Calculated properties

compound  space group  system  theory  remark  result
SrCa3O12  C2  -  SevenNet-l3i5 (machine-learned potential)  without LO-TO splitting  highest-frequency Γ mode without LO–TO splitting 876 cm^-1
triclinic C4Br4S3  P-1, #2  at 1 GPa  PET-MAD-S 1.6+D3(BJ) (machine-learned potential)  -  volume 21.1 Å^3/atom
Rb2K2SnBi2  R-3m  -  DFT (r2SCAN)  -  density of states within about 0.2 eV of the Fermi energy 1.068 states/eV per atom
RuMo4Ni  P3m1  at 5 GPa  DFT (r2SCAN)  -  density of states within about 0.2 eV of the Fermi energy 0.876 states/eV per atom
Ti2Fe2Rh2GaAl  P-4m2  +4.5% shear strain between [100] and [001]  hybrid DFT (HSE06)  -  calculated bandgap 0.90 eV
tetragonal PI5 (phosphorus(V) iodide)  P4/nmm, #129  -  rev-vdW-DF2  -  formation enthalpy -0.26 eV atom⁻¹
HgInSb  C2/m  on the lattice of HgBiSb  DFT (r2SCAN)  -  density of states within about 0.2 eV of the Fermi energy 0.477 states/eV per atom
AuCl3  P21/c  -  GW (G0W0@r2SCAN)  -  calculated bandgap 3.15 eV
trigonal K2SrPbSi2O7  P3, #143  -  vdW-DF3-opt1  -  calculated bandgap 3.23 eV
AgTaO3  Pm-3m  on the lattice of KTaO3  DFT (r2SCAN)  -  reciprocal of the direction-averaged inverse hole effective mass 1.637 m_e; Voigt–Reuss–Hill shear modulus 96.76 GPa; isotropic Young's modulus in the Voigt–Reuss–Hill (VRH) scheme 250.6 GPa; stiffness matrix element C11 416.1 GPa; stiffness matrix element C12 97.10 GPa
monoclinic HgMg2Zn2SeTe4  Cm, #8  +1% biaxial strain in the (010) plane  hybrid DFT (HSE06)  -  calculated bandgap 1.06 eV
rhombohedral RbGdTe2  R-3m, #166  on the lattice of RbCeTe2  hybrid DFT (HSE06)  -  magnetic moment per atom 1.75 μ_B/atom